According to LDA, ordered Ga$_{0.5}$Al$_{0.5}$P (space group P$\bar{4}$m2) (uniaxially strained by +0.75% along [001]) has a strain-induced change in total energy of 0.314 meV per atom and an axial stress under uniaxial loading (tensile positive) of 0.693 GPa.
At the bond-order (force field) level, ordered Cd$_{0.5}$Zn$_{0.5}$Te (space group P3m1) (+1.5% (0001) biaxial strain) shows a strain-induced change in total energy of 3.952 meV per atom and an average in-plane stress (σ$_{xx}$ + σ$_{yy}$)/2 (tensile > 0) of 1.304 GPa.
According to MACE-MPA-0 (machine-learned potential), BaSrZr2O6 (space group Pmm2) (-1.5% uniaxial strain along [010], other dimensions held) has a strain-induced change in total energy of 3.161 meV per atom and an axial stress under uniaxial loading (tensile positive) of -4.543 GPa.
According to GGA-PBEsol, alpha-boron suboxide (uniaxially strained by -0.8% along [1$\bar{1}$00]) has a strain-induced change in total energy of 0.857 meV per atom and an axial stress under uniaxial loading (tensile positive) of -4.474 GPa.
According to GFN1-xTB (tight binding), CaF2-type cobalt disilicide (-1.5% (111) biaxial strain) has a strain-induced change in total energy of 4.289 meV per atom and an average in-plane stress (σ$_{xx}$ + σ$_{yy}$)/2 (tensile > 0) of -3.452 GPa.
At the GGA-PBE level, a sheet of Si$_3$C$_5$ (biaxially strained in plane by +0.8%) shows a strain-induced change in total energy of 2.131 meV per atom and an average in-plane stress σ$_{2D}$ (+ tensile, − compressive) of 2.194 N/m.
According to GGA-PBE, ordered Ga$_{0.75}$Al$_{0.25}$As (space group Pm) (shear strain of +3% between the [001] and [100] directions) has a strain-induced change in total energy of 2.142 meV per atom and a σ$_{shear}$ of 0.955 GPa.
According to SCAN, TiZrBa$_2$O$_6$ (space group Fm$\bar{3}$m) (+1.5% (001) biaxial strain, out-of-plane dimension fixed) has a strain-induced change in total energy of 7.396 meV per atom and an average in-plane stress (σ$_{xx}$ + σ$_{yy}$)/2 (tensile > 0) of 5.827 GPa.
According to GGA-PBE, Sc$_2$AlN$_3$ (space group Immm) (uniaxially strained by -0.5% along [001]) has a strain-induced change in total energy of 0.363 meV per atom and an axial stress under uniaxial loading (tensile positive) of -2.026 GPa.
According to LDA, 4H-silicon carbide (-4.5% (0001) biaxial strain, out-of-plane dimension fixed) has a strain-induced change in total energy of 90.74 meV per atom and an average in-plane stress (σ$_{xx}$ + σ$_{yy}$)/2 (tensile > 0) of -34.57 GPa.
According to GGA-PBE, L21 SnFe$_2$Ti (shear strain of +1.12% between the [001] and [110] directions) has a strain-induced change in total energy of 0.572 meV per atom and a σ$_{shear}$ of 1.197 GPa.
According to Stillinger-Weber (force field), Cd4SSeTe2 (space group #156) (-1% uniaxial deformation along [0001]) has a strain-induced change in total energy of 0.706 meV per atom and an axial stress under uniaxial loading (tensile positive) of -0.757 GPa.